Computed values

With r2SCAN, we obtain for the Ca-Ir-Al compound CaIrAl2 (space group Cmcm, no. 63) a ΔHf of -0.8 eV/atom.

Calculations on LaNbPO (space group P4/nmm, no. 129) with r2SCAN yield a ΔHf of -2.2 eV/atom.

With r2SCAN+U, we obtain for CuIn2PuO8 (copper indium plutonium oxide) (space group P-1, no. 2) a ΔHf of -1.8 eV/atom.

With r2SCAN, we obtain for La2FeAgC (space group P4/mmm) a ΔHf of -0.2 eV/atom.